Calculated properties

Crystal & Symmetry & Functional & Remark & Result \\
\hline
Zr$_{3}$NiIr$_{2}$ZnIn$_{2}$ & Amm2 & DFT (r2SCAN) & metallic, and in good metals electrons carry most of the heat & Pugh's ratio B/G 2.58; compressional wave velocity 4.68 km s⁻¹; transverse sound velocity 2.37 km s⁻¹; Debye sound velocity v$_{D}$ 2.65 km s⁻¹; Debye temperature 302 K; theoretical minimum κ$_{L}$ 0.77 W/mK \\
Tl$_{6}$TeO$_{6}$ & R$\bar{3}$ & DFT (r2SCAN) & - & Tl 6s PDOS per atom integrated over occupied states 1.7; barycentre of the filled part of the Tl 6s band referenced to the valence band edge E$_{v}$ -3.51 eV; Tl 6p PDOS per atom integrated over occupied states 0.8; barycentre of the filled part of the Tl 6p band referenced to the valence band edge E$_{v}$ -2.96 eV; Te 5s PDOS per atom integrated over occupied states 0.7; barycentre of the filled part of the Te 5s band referenced to the valence band edge E$_{v}$ -9.32 eV \\
Ba3BiN2 & Cmcm & r2SCAN+rVV10 & - & E$_{form}$ -0.90 eV atom⁻¹ \\
Y$_{2}$ScGa & P4/mmm & DFT (r2SCAN) & - & ε$_{2}$^inter(3 eV) 13; ε$_{2}$^inter(5 eV) 4.9 \\